Calculated properties

Task: estimate the r2SCAN+rVV10 result for the reaction AlMe2* → AlMe* + Me* (further dissociation; following AlMe3 → AlMe2* + Me*; the grafted Al is bonded to three O of the surface) on bare (0001)-oriented α-Al$_2$O$_3$ substrate (cell cross-section 1.37 nm² parallel to the surface).
Answer: Al-C distance at the transition state (a bond that the reaction breaks) 2.55 Å and lower bound on the transition state's imaginary frequency 83 cm-1

Task: estimate the r2SCAN+rVV10 result for the reaction AlMe2Cl → AlMeCl* + Me* (dissociative adsorption) on clean (100) surface of TiN (cell cross-section 1.16 nm² parallel to the surface) (remark: its electronic state is in doubt).
Answer: Al-C distance at the transition state (a bond that the reaction breaks) 3.23 Å and lower bound on the transition state's imaginary frequency 132 cm-1